DFT results

r2SCAN predicts that a (001)-oriented Au2Ti surface (I4/mmm) (slab thickness = 4.2 Å) (remark: doubtful: it includes the strain energy of another functional's geometry) has a surface formation energy of 1.43 J m-2.

revPBE gives a (100)-oriented CuNaSe surface (P4/nmm) (slab thickness = 8.1 Å) (remark: doubtful: it includes the strain energy of another functional's geometry) a surface formation energy of 0.26 J m-2.

MACE-MPA-0 (machine-learned potential) predicts that a (001)-oriented Al2O7Si2 surface (C2/c) (slab thickness = 4.4 Å) has a surface formation energy of 1.40 J m-2.

PBEsol gives the (100) surface of PdNi (C2/m) (12.8 Å film) a surface formation energy of 1.86 J m-2.

r2SCAN gives a (001)-oriented ε-NTi2 surface (slab thickness = 7.6 Å) (remark: doubtful: it includes the strain energy of another functional's geometry) a surface formation energy of 2.90 J m-2.

PBE predicts that a (11-20)-oriented alpha-GeTe surface (slab thickness = 4.2 Å) has a surface formation energy of 0.17 J m-2.

r2SCAN gives a (010)-oriented Al2N5Sc3 surface (Immm) (slab thickness = 8.9 Å) (remark: doubtful: it includes the strain energy of another functional's geometry) a surface formation energy of 1.21 J m-2.

PBEsol predicts that a (010)-oriented InN5Sc3Y surface (Imm2) (slab thickness = 4.6 Å) has a surface formation energy of 1.09 J m-2.

r2SCAN predicts that a (010)-oriented Al3NiPtTi surface (Amm2) (slab thickness = 7.8 Å) (remark: doubtful: it includes the strain energy of another functional's geometry) has a surface formation energy of 1.81 J m-2.

PBE predicts that a (11-20)-oriented LaO3Y surface (P3m1) (slab thickness = 7.6 Å) (remark: doubtful: it includes the strain energy of another functional's geometry) has a surface formation energy of 1.01 J m-2.

PBE predicts that a (001)-oriented α-MoSi2 surface (slab thickness = 11.7 Å) (remark: doubtful: it includes the strain energy of another functional's geometry) has a surface formation energy of 2.34 J m-2.

MACE-MPA-0 (machine-learned potential) gives a (101)-oriented NiRuSi4 surface (P4/mmm) (slab thickness = 12.8 Å) a surface formation energy of 1.05 J m-2.